We ran MS-PBEl on Zn2Pb3Se5 (R3m, no. 160) and found that its orientationally averaged effective hole mass (harmonic average) is 0.562 m0.
When InPO2S2 (P1, no. 1) is calculated with EV93, the orientationally averaged effective hole mass (harmonic average) is 1.478 m0.
When LiNbSO6 (R3) is calculated with TASK, the orientationally averaged effective hole mass (harmonic average) is 3.198 m0.
We ran r2SCAN on ZrZnO3 (R-3, no. 148) (remark: doubtful) and found that its orientationally averaged effective hole mass (harmonic average) is 1.695 m0.
When ordered Co2AsPSe0.5S1.5 (P1, no. 1) is calculated with r2SCAN (remark: doubtful), the orientationally averaged effective hole mass (harmonic average) is 0.470 m0.
We ran r2SCAN on Nb3LiO8 (C2/c, no. 15) and found that its orientationally averaged effective hole mass (harmonic average) is 1.945 m0.
We ran r2SCAN on ordered Al0.5In1.5S2Se (Cm, no. 8) (remark: doubtful) and found that its orientationally averaged effective hole mass (harmonic average) is 0.937 m0.
We ran GAM on BaAu2SnTe4 (I222) (remark: doubtful: it relaxed to a cell whose proportions differ from the given one's by over 8%) and found that its orientationally averaged effective hole mass (harmonic average) is 0.935 m0, its shear modulus (VRH average) is 5.61 GPa, its Young's modulus (Voigt–Reuss–Hill average) is 14.94 GPa, its ν_H is 0.330 and its polycrystalline longitudinal sound velocity is 1.920 km/s.
We ran HSE06 on HgPb3S4 (P-43m) and found that its orientationally averaged effective hole mass (harmonic average) is 0.781 m0.
When AuRb3I2 (I4/mmm, no. 139) is calculated with r2SCAN+D3(BJ) (remark: doubtful), the orientationally averaged effective hole mass (harmonic average) is 1.934 m0.
When ZnGePSb (Cc, no. 9) is calculated with LDA, the orientationally averaged effective hole mass (harmonic average) is 0.068 m0.
When Ga2Al2P3Sb (Cmm2) is calculated with r2SCAN, the orientationally averaged effective hole mass (harmonic average) is 0.241 m0 and the frequency of the highest optical mode at Γ in the computed cell is 412.2 cm^-1.
When ScYAl2N4 (P2/m) is calculated with WC, the orientationally averaged effective hole mass (harmonic average) is 0.453 m0.
When ordered Hf0.25Zr0.75I2 (R3m, no. 160) is calculated with v2-sregTM, the orientationally averaged effective hole mass (harmonic average) is 0.551 m0.
We ran PBEsol on Ac2ZnO4 (I4/mmm, no. 139) and found that its orientationally averaged effective hole mass (harmonic average) is 0.681 m0, its shear modulus (VRH average) is 66.46 GPa, its Young's modulus (Voigt–Reuss–Hill average) is 173.3 GPa, its elastic stiffness c11 is 242.1 GPa and its elastic stiffness c12 is 91.95 GPa.
When Li2BeGeSe4 (I-4) is calculated with LDA, the orientationally averaged effective hole mass (harmonic average) is 0.424 m0.
When SnGaLiS4 (I-4, no. 82) is calculated with r2SCAN, the orientationally averaged effective hole mass (harmonic average) is 0.763 m0.
When GaAl4N5 (I-4) is calculated with PBEsol (remark: doubtful), the orientationally averaged effective hole mass (harmonic average) is 0.614 m0.
We ran r2SCAN on HfRaO3 (Pm-3m, no. 221) (remark: doubtful: two programs disagree under PBEsol) and found that its orientationally averaged effective hole mass (harmonic average) is 1.378 m0.
We ran PBEsol on MgRbAsBr5Cl (P1, no. 1) (remark: doubtful) and found that its orientationally averaged effective hole mass (harmonic average) is 6.400 m0.
When Sr3Sc2Cu2O5Se2 (I4/mmm) is calculated with LDA, the orientationally averaged effective hole mass (harmonic average) is 0.770 m0.
When ordered In0.4Al0.6As0.8Sb0.2 (R3m, no. 160) is calculated with PBEsol (remark: doubtful: the gap is so narrow that the bands may be inverted), the orientationally averaged effective hole mass (harmonic average) is 0.121 m0.
We ran r2SCAN on ordered Mg0.2Zn0.8Se0.4S0.2Te0.4 (Cm, no. 8) (remark: doubtful) and found that its orientationally averaged effective hole mass (harmonic average) is 0.325 m0.
We ran r2SCAN on Sr3AsCl3 (Pm-3m, no. 221) and found that its orientationally averaged effective hole mass (harmonic average) is 0.426 m0.